Q: What does PBE+D3(BJ) give for HfSeTe (P3m1)?
A: The volume is 26 Å³/atom.

Task: estimate the DFT-PBE result for W4CrMoN6 (P1).
Answer: volume 10 Å³/atom